According to r²SCAN + defect scattering theory, Al on Au's site in AuAl [P21/m] (the 2e Au site whose nearest neighbor is Al at 2.59 Å, cell with β = 92°) (remark: not checked against measurements) has an orientationally averaged specific residual resistivity (dilute limit) of 7.35 μΩ cm per at.%, a Δρ0,a/c in the dilute limit of 11.0 μΩ cm per at.%, a specific residual resistivity along the b axis (dilute limit) of 7.18 μΩ cm per at.% and a specific residual resistivity along the c axis (dilute limit) of 3.90 μΩ cm per at.%.
According to unimolecular rate theory on r²SCAN-D4//PBE0-D3(BJ), gaseous SiI3N(C(CH3)(NCH(CH3)2))(CH(CH3)2) (10 Pa in N2 diluent (100 Pa)) (remark: the same calculation in ωB97M-V missed its lab check on main-group rates; faster routes may be missing) has a log10 of an upper bound on the summed rates of all one-step unimolecular decomposition channels in s⁻¹ at 100 °C of -12.8, a log10 of an upper bound on the summed rates of all one-step unimolecular decomposition channels in s⁻¹ at 200 °C of -7.3, a log10 of an upper bound on the summed rates of all one-step unimolecular decomposition channels in s⁻¹ at 300 °C of -3.5, a log10 of an upper bound on the summed rates of all one-step unimolecular decomposition channels in s⁻¹ at 400 °C of -0.7 and a minimum possible temperature for the overall single-step unimolecular decomposition rate to reach 0.01 s⁻¹ of 350 °C.
At the r²SCAN+rVV10 level, perovskite SrTiO3 with 1 Zn for Ti and 1 O vacancy in 8 formula units (lowest arrangement found, stress-free, space group P1, pseudocubic axes a ≤ b ≤ c) (remark: not checked against measurements; its symmetry isn't settled; omits the quantum motion that keeps real SrTiO3 non-polar; includes local shifts around the defects) shows a mean polar displacement Δ_Ti along a of 0.024 Å, a mean Ti polar displacement along the b axis of 0.022 Å and an avg. Ti polar shift ∥ c of 0.001 Å.
At the r²SCAN-D4/SMD//B3LYP-D4 level, the breaking of the Al-O bond in a cluster model of Al2O3, AlF2(H2O)-OAl(OH)2(H2O), by aqueous H2O2 along a pathway that preserves the latter's O-O bond (3 additional explicit water molecules, 1 M etchant, pathway in which the metal first binds the incoming group) (remark: this method missed its lab check; the metal has fewer neighbors than in many solids, so may react far more easily than its film; the metal may hold too few waters; ωB97M-V's barriers on metals are below measured ones; forms with a further bridge, which can be much lower, were left out) shows a largest free energy barrier at 25 °C measured from the reactants or any preceding minimum of 49.7 kJ mol⁻¹ and a log10 of the per-bond transition state theory rate in s⁻¹ at 25 °C in 1 M etchant of 4.1.
At the r²SCAN + a Boltzmann size-effect model level, γ-Ni3Mo ((011)-oriented top face, current lying in the (011) plane and normal to [100], single-crystalline, specularity p = 0, a axis shorter than b) (remark: not checked against measurements; its bulk resistivity comes from a calculation that missed its lab check) shows a line resistivity at 295 K (5 nm CD, aspect ratio 1) of 59.3 μΩ·cm, a line resistivity at 295 K (10 nm CD, aspect ratio 1) of 45.2 μΩ·cm and a line resistivity at 295 K (20 nm CD, aspect ratio 1) of 38.0 μΩ·cm.
At the r2SCAN level, a Zn atom (bonded to 4 O; 3.15 Å from the defect) at interstitial H (charge -1; as a hydroxyl; nearest metals Zn at 2.3 Å, Zn at 2.5 Å, Zn at 2.6 Å, In at 2.7 Å and Zn at 3.0 Å) in amorphous ternary oxide containing indium and zinc in a mole ratio of 1 to 3 (remark: such values missed their lab check; a learned potential made the glass; it may ionize in a larger cell; metals trap two of the electrons, and in HSE06 such forms are almost never as stable as charge +1) shows a nuclear quadrupole coupling constant C_Q of ⁶⁷Zn of 15.0 MHz and an asymmetry parameter of the nuclear quadrupole interaction of 0.50.
At the ωB97M-V/SMD//B3LYP-D4 level, the aqueous Si(CH3)3-NHSiH3 + HF + H3O⁺ reaction (Si–N cleavage, SiCN cluster model) (3 extra explicit H2O, [preassociated etchant] = 1 M, direct route, no adduct) (remark: this method missed its lab check; ωB97M-V's Si-N barriers are far below those from measured etch rates) shows a largest free energy barrier at 25 °C measured from the reactants or any preceding minimum of 27.2 kJ mol⁻¹ and a per-bond log10 TST rate (rate in s⁻¹) for 1 M preassociated etchant at T = 25 °C of 8.0.
According to PBEsol, hydrogen volume diffusion in crystalline fcc rhodium (remark: the same calculation in r2SCAN missed its lab check) has a migration barrier of the interstitial H of 0.49 eV.
According to HISS, the Si_i defect in α-quartz silica [P3_221, trigonal] (total magnetization (μB): 0 for q = +4, 1 for q = +3, metastable minimum for q = +4) (remark: one charge is never the lowest (negative U); an unsure charge correction; this method missed its lab check) has an E(4+/3+) - E_VBM of 2.19 eV and an E_CBM - E(4+/3+) of 6.78 eV.
According to scalar-relativistic MP2, an isolated pair of neutral B and Rb atoms (lowest electronic state found, head-on collision, by centre-of-mass energy) (remark: not checked against measurements) has a minimum internuclear distance at a collision energy of 1 eV of 1.971 Å, a minimum internuclear distance at a collision energy of 3 eV of 1.727 Å, a minimum internuclear distance at a collision energy of 10 eV of 1.378 Å, a minimum internuclear distance at a collision energy of 30 eV of 1.098 Å, a minimum internuclear distance at a collision energy of 100 eV of 0.818 Å and a minimum internuclear distance at a collision energy of 300 eV of 0.572 Å.
According to PBE0-D3(BJ)//ωB97X-D3(BJ), the gas-phase dissociative electron attachment e⁻ + SiF2(OSiMe3) → SiF(OSiMe3)⁻ + F (remark: not checked against measurements) has a thermodynamic threshold (T = 0 K) of 4.39 eV.
At the RPBE//r²SCAN+rVV10 level, the etch step *ReO3 + *Cl → ReO3Cl(g) (the Re is an adatom, and takes Cl from the terrace) on Re(0001) with a terrace Cl coverage of 3.8 nm⁻² (cell area 1.05 nm²) (remark: not checked against measurements) shows a reaction energy to the most stable adsorbed product state found of 0.66 eV.